First-principles data

At the HSE06 level, interstitial O near the interface of SiO2 on Si3N4 (1.5 Å into the amorphous Si3N4 from interface 2, bonded to 3 Si at charge +2, bonded to 2 Si at charge -2) (remark: one site in one model; a metastable level; the defect moves or rebonds away from this site; its depth differs with its charge; this method missed its lab check; includes rebonding) shows an unrelaxed trap level (-1 → -2, initial-state geometry) above the valence band top of amorphous Si₃N₄ of 2.95 eV, a Franck-Condon shift in the final state of the -1 → -2 charge transition of 1.31 eV, an unrelaxed trap level (-2 → -1, initial-state geometry) above the valence band top of amorphous Si₃N₄ of 0.58 eV, a Franck-Condon shift in the final state of the -2 → -1 charge transition of 1.06 eV and a configuration-coordinate difference ΔQ between the -1 and -2 charge states of 3.0 amu^½ Å.